| compound | symmetry | system | functional | remark | result |
|---|---|---|---|---|---|
| third transition state in the aqueous cleavage of the Si-N bond of Si(NH2)2F-NHSiH3 (a cluster model of silicon nitride) by water (helped by ethylenediamine) | - | 3 further explicit waters, etchant at 1 mol/L, associative path; at this point: H transfer | B3LYP-D4/C-PCM | - | Si-N distance (bond to the leaving group) 1.917 Å; magnitude of the imaginary frequency 1108 cm-1 |
| ruthenium | P6₃/mmc, #194 | F interstitial at the (0001) I1 stacking fault | PBEsol on r2SCAN geometries | not checked against measurements | segregation energy (on the lowest site in the fault, negative if bound) -1.328 eV |
| zirconia | Pca2₁, #29 | zinc interstitial (Znᵢ) | HSE06 | a lower state may be missing; the host's gap may be too narrow; this method missed its lab check | transition level above valence band (+2/0) 4.30 eV; transition level below conduction band (+2/0) 1.23 eV |
| amorphous InGaZnO4 | - | O atom (bonded to 2 In and 1 Ga; 3.77 Å from the defect) (the lower in shift of 2 such) at interstitial H (charge +1; as a hydroxyl; nearest metals Ga at 2.3 Å, In at 2.7 Å, In at 2.8 Å, Ga at 2.8 Å and In at 3.0 Å) | r2SCAN | not checked against measurements; a learned potential made the glass; without the cell's charged background, about 0.2 eV higher per unit of positive charge; with the core hole its sign may differ | initial-state O 1s binding-energy shift (relative to its element's mean in the defect-free film) -0.23 eV; initial-state O 1s binding-energy shift (relative to the same atom without the defect) 0.15 eV |
| clean m-HfO₂(1̄11) | - | F atom (bonded to 3 Hf of the surface) of reacted WF6 (split into F5W (on Hf and O) and F (on Hf)), adsorption density 0.76 nm⁻² | r2SCAN+rVV10 | other products may be lower | shortest bond length F-Hf (to the surface) 2.18 Å; longest bond length F-Hf (to the surface) 2.34 Å; height above the adsorbate-free surface's top heavy atom -1.5 Å |
| the gas-phase dissociative ionization e⁻ + Pd(allyl)(OH) → Pd(allyl)⁺ + OH + 2 e⁻ | - | - | ωB97M-V//ωB97X-D3(BJ) | not checked against measurements | thermochemical threshold energy at 0 K 9.56 eV |
| [TiO(CH₄N₂O)(OH)₂(H₂O)₂] in water | - | octahedral, singlet, ligand bound by 1 carbonyl O; ligand, in any protonation state: urea | ωB97M-V/SMD//B3LYP-D4 with 12 explicit outer waters | - | total intrinsic atomic orbital charge on the outer waters -0.08 e |
| pseudomorphic ruthenium on a bare WC (0001) surface terminated by tungsten | - | 1 ML thick | r2SCAN+rVV10 | - | work function 4.22 eV; shortest distance from the first layer to substrate W 2.61 Å; Bader charge per atom of the first layer -0.42 e; magnitude of the top layer's Hirshfeld spin moment per atom 0.00 μB; top layer's d-band centre relative to the Fermi level -0.96 eV |
| the reaction Ta(NH3)I* → TaI* + NH3* on N-terminated ε-TaN(10-11) | - | - | rev-vdW-DF2 | - | Ta-N distance in the transition state (breaking bond) 3.17 Å; magnitude of the transition state's imaginary frequency (rigid slab) 45 cm-1; net Bader charge on the adsorbate in the transition state 0.65 e; zero-point correction to the forward barrier -0.02 eV |
| 4-layer WS₂ with AbA CaC BcB CbC stacking | - | site order: bottom to top, uppercase = anion | HSE06 on r2SCAN+rVV10 geometries | not checked against measurements | calculated band gap 1.72 eV |
| amorphous indium gallium oxide (In:Ga = 2:1) with self-trapped holes forming a peroxide defect of charge +2 | - | on atoms up to a few Å from a valence-band-edge O atom initially bound to Ga at 1.81 Å and to In at 2.08 and 2.14 Å, Fermi energy at the conduction band edge, with respect to the perfect film | HISS | a learned potential made the glass; not checked against measurements, and a related check on crystals missed; one site in one model | formation energy (charge +2) 3.24 eV |
| molybdenum disilicide | I4/mmm, #139 | vacancies created by randomly removing Si atoms, 5.8 defects per 100 lattice sites, i.e. 9% of the Si sublattice | r2SCAN on PBEsol geometries | - | density of states at the Fermi level 0.43 states/(eV atom) |
| amorphous SiO₂ surface with OH at an areal density of 4.1 nm⁻² | - | C atom (in C7H20NSi, which has no bond to the surface; bonded to 3 H and Si; one of 3 alike) of reacted SiMe3(NEt2) (turned into C7H20NSi (with H from the slab, with no bond to the surface)), adsorption density 0.69 nm⁻² | HSE06 ΔSCF on r2SCAN+rVV10 geometries | its lab check passed, but had no case like this; one small patch, and a learned potential made the glass; the surface is metastable, as it has a lower form; other products may be lower | core-level C 1s binding energy (from the vacuum level of the adsorbate-free surface, calibrated to one measured line) 290.08 eV |
| monoclinic (P21/c) ZrO2 with Sn on 6.25% of the cation sites and uncompensated vacancies on 1.56% of the O sites | - | stress-free, one quasi-random Zr30Sn2O63 cell | HSE06 | not checked against measurements | shortest edge of the pseudocubic cell 5.140 Å; middle edge of the pseudocubic cell 5.197 Å; longest edge of the pseudocubic cell 5.333 Å |
| gas-phase reaction AlH(CH3)F → Al(CH3)F + H | - | - | PBE0-D3(BJ) | not checked against measurements | reaction enthalpy at 298 K 333.9 kJ/mol; reaction entropy at 298 K and 1 bar 111 J/(mol K) |
| molybdenum monocarbide | P6̄m2, #187 | V_C–H complex, hydrogen with 6 Mo and 8 C in its coordination shell | r2SCAN | not checked against measurements | binding energy of interstitial H to the vacancy (positive if they attract, without zero-point energy) 0.58 eV; binding energy of interstitial H to the vacancy (positive if they attract, with zero-point energy) 0.72 eV |